Si in Fd-3m, Au_Si at the 90° Shockley partial, Burgers vector 1/6⟨112⟩, line along ⟨110⟩, glide plane (111), core structure: glide set, with the double-period reconstruction, one defect per 15.4 Å of line
functional: r2SCAN meta-GGA
remark: this method missed its lab check
defect–dislocation interaction energy, attraction counted as positive, Fermi energy 0.07 eV above the valence band edge: 1.03 eV
defect–dislocation interaction energy, attraction counted as positive, Fermi energy 0.59 eV above the valence band edge: 1.46 eV

GaAs in F-43m, Mg-on-Ga substitution at the As-core perfect 60° dislocation, Burgers vector 1/2⟨110⟩, line along ⟨110⟩, glide plane (111), core structure: glide set, with a 5/7 ring and a single period, one defect per 16.0 Å of line
functional: HSE06 on r²SCAN geometries
remark: the same calculation in r2SCAN missed its lab check in Si; includes the potential of a charged line, which depends on the cell
segregation energy to the dislocation for charge state -1, sign chosen so that positive means attraction: 0.71 eV